Calculated properties

r2SCAN meta-GGA run on Ba2Ta2O7 in Imma, in the unit cell of Ba2Bi2O7 finished: lowest optical phonon at the zone centre (negative if imaginary) = -248.6 cm⁻¹
r2SCAN meta-GGA run on W2N in Pnnm finished: resistivity at 300 K = 38.9 μΩ cm [measured: W2N (β, Fm-3m): resistivity = 71 μΩ cm (298 K)]
PBEsol on HSE06 bands + spin-orbit coupling run on InS (indium monosulfide) in R-3m (remark: doubtful) finished: hole mobility at 300 K (in the basal plane) = 22.58 cm²/(V s), hole mobility at 300 K (along c) = 177.0 cm²/(V s), hole mobility at 300 K (in the strained plane, on average) = 22.58 cm²/(V s), hole mobility at 300 K (normal to the strained plane) = 177.0 cm²/(V s)
HISS run on Ga7PSb6 in I-4m2 finished: volume = 27.0 Å³/atom